Calculated properties

According to r²SCAN+rVV10, AgBiOCl2 (Cmcm) (remark: doubtful: differences from other cells or methods may come from unequal k-meshes, smearings or other settings) has an effective mass of electrons of 0.45 m_0. According to r²SCAN, the (100) surface of TiSi (Cmmm) (7.2 Å film) has a N(E) within ~0.2 eV of E_F of 0.611 states/eV per atom. At the r²SCAN level, N-site Cl (next to 6 Ti) in tetragonal CrN4Ti3 (P4/mmm, #123) (1 out of 16) shows a substitution energy E_sub of 4.18 eV. At the PBE+D3(BJ) level, an ultrathin sheet of rhombohedral indium monoselenide (R3m, #160) (2L) shows a cleavage energy E_cl of 0.31 J m-2. According to GGA-PBE, a monoclinic ordered GeS0.4Te0.6(010) slab (Cm, #8) (4.0 Å thin film) (remark: doubtful: it includes the strain energy of another functional's geometry) has a surface energy σ of 0.09 J m-2. According to PET-OMat-S (machine-learned potential), trigonal AsCd2MgP (P3m1, #156) has an isotropic shear modulus μ (Hill approximation) of 13.69 GPa, a Hill-averaged Young's modulus of 37.89 GPa, an elastic stiffness constant C11 of 83.91 GPa, an elastic stiffness constant C12 of 52.21 GPa, an elastic stiffness constant C13 of 33.68 GPa and an elastic stiffness constant C33 of 83.77 GPa. At the PET-OMat-S (machine-learned potential) level, the (010) surface of MnFe2Co (Imm2) (4.0 Å film) shows a surface energy σ of 2.36 J m-2. At the GGA-PBE level, monoclinic ordered InSb0.25As0.75 (Cm, #8) shows a ΔE_f of -0.20 eV per atom. According to GGA-PBE, orthorhombic CoNiP2 (Pmma, #51) has a ΔE_f of -0.45 eV per atom. According to SevenNet-l3i5 (machine-learned potential), NaLi3B4O8 (P1) has a bulk modulus K of 51 GPa. According to r²SCAN+D3(BJ), C-site N (next to 5 Hf and 1 Ti) in tetragonal C3Hf2Ti (I4/mmm, #139) (1 out of 15) has a N(E) within ~0.4 eV of E_F of 0.141 states/eV per atom. At the rev-vdW-DF2 level, Sn substituting for Sb (site 2 of 2) in GeBi2Sb2Te7 (P3m1) (1 in 6) shows a cell parameter a of 4.338 Å, a cell length c of 23.73 Å, an average nearest-neighbor distance at the 6-coordinate dopant site of 3.142 Å and a volume change per atom of -0.288 %. At the rVV10 level, a (010) thin film of PtSi2Ti (film thickness ~11 Å, plane indexed on the ordered lattice, Ge replacing the outermost Si atoms) shows a N(E) within ~0.2 eV of E_F of 0.728 states/eV per atom. At the GGA-PBE level, a neutral K vacancy in K2Te (Fm-3m) (24-atom cell, K-rich) shows an E_f of 2.61 eV. According to LAK, N-site C (site 1 of 2) in triclinic AsB4N2P (P1, #1) (dopant: C, 25%) has a N(E) within ~0.4 eV of E_F of 0.057 states/eV per atom. As measured, bulk MgO (rock-salt, Fm-3m) has a band gap of 7.8 eV (approximate). According to PBE0@PBE, a (110)-oriented surface of periclase (magnesia) (19.3 Å thin film) has a computed energy gap of 4.51 eV.